First-principles data

| Formula | Space group | Case | Method | Average volume per atom [Å^3/atom] |
|---|---|---|---|---|
| FrZnAs | P-6m2 | - | GGA-PBEsol | 30.6 |
| In2Ga2PN2Sb | P-4 | (2+2) SL | GGA-PBEsol | 19.0 |
| Sc2TeSe | R3m | - | GGA-PBEsol | 21.8 |
| Cu3Ir | P6_3/mmc | - | GGA-PBEsol | 12.1 |